Computed values

When an In atom (bonded to 5 O at 2.05 to 2.37 Å) in amorphous InGaZnO4 of low density (4.75 g/cm³) (defect-free, quenched sample 2) is calculated with DFT (r2SCAN) (remark: such values missed their lab check, which had only other elements; a learned potential made the glass), the QCC C_Q for In-115 is 137 MHz and the asymmetry parameter η of the electric field gradient tensor is 0.43.